HSEsol predicts that the Au$_{4}$Ca$_{5}$Ge(101) surface (space group P4/mmm, No. 123) (10.4 Å thick) (remark: doubtful: it includes the strain energy of another functional's geometry) has a surface energy of 0.94 J/m².
SG4 predicts that the (010) surface of Cs2AuCuSe2 (space group C2/m) (10.8 Å film) (remark: doubtful: it includes the strain energy of another functional's geometry) has a surface energy of 0.20 J/m².
rMS-RPBEl gives the Pt$_{2}$FeZr$_{5}$(010) surface (space group Pbam, No. 55) (10.3 Å thick) (remark: doubtful: it includes the strain energy of another functional's geometry) a surface energy of 1.65 J/m².
LDA gives the (010) surface of CaLa2ZrO6 (space group P21/c) (12.0 Å film) (remark: doubtful: it includes the strain energy of another functional's geometry) a surface energy of 1.21 J/m².
HSE06 predicts that the Co$_{2}$Sc$_{2}$Si(100) surface (space group Immm, No. 71) (7.5 Å thick) (remark: doubtful: it includes the strain energy of another functional's geometry) has a surface energy of 1.90 J/m².
PBEsol predicts that the GaScY(100) surface (space group P4/nmm, No. 129) (12.7 Å thick) has a surface energy of 1.28 J/m².
LDA predicts that the Pd$_{4}$SrSi$_{2}$(001) surface (space group P4$_{2}$/mnm, No. 136) (5.6 Å thick) (remark: doubtful: it includes the strain energy of another functional's geometry) has a surface energy of 1.67 J/m².
r²SCAN+SOC gives the ordered In$_{0.2}$Ga$_{0.8}$P$_{0.8}$Sb$_{0.2}$(100) surface (space group Imm2, No. 44) (7.9 Å thick) (remark: doubtful: it includes the strain energy of another functional's geometry) a surface energy of 0.67 J/m².
SevenNet-l3i5 (machine-learned potential) gives the CuAg$_{3}$(110) surface (space group P4/mmm, No. 123) (6.0 Å thick) a surface energy of 0.87 J/m².
LDA gives the InRh$_{2}$Ba(10-10) surface (space group R-3m, No. 166) (6.7 Å thick) a surface energy of 1.46 J/m².
PBEsol gives the Cu$_{2}$SrSiS$_{4}$(100) surface (space group I-42m, No. 121) (9.2 Å thick) a surface energy of 0.43 J/m².
SOGGA gives the TlNa$_{2}$PS$_{4}$(100) surface (space group I-42m, No. 121) (7.0 Å thick) (remark: doubtful: it includes the strain energy of another functional's geometry) a surface energy of 0.26 J/m².